{"compound": "gas-phase reaction W(NH2)5 → W(NH2)4 + NH2", "method": "ωB97M-V//PBE0-D3(BJ)", "remark": "not checked against measurements; a ground state's spin is unsure", "bond dissociation energy at 298 K (as an enthalpy) [kJ/mol]": 333.5, "ΔG (298 K, 1 bar) [kJ/mol]": 289, "ΔG (500 K, 1 bar) [kJ/mol]": 259, "ΔG (700 K, 1 bar) [kJ/mol]": 231}
{"compound": "gaseous ZnI2⁻", "system": "doublet, anion of: zinc diiodide", "method": "ωB97X-D3(BJ)", "harmonic vibrational wavenumber (mode 1 of 3, in increasing order) [cm-1]": 49, "harmonic vibrational wavenumber (mode 2 of 3, in increasing order) [cm-1]": 164, "harmonic vibrational wavenumber (mode 3 of 3, in increasing order) [cm-1]": 204}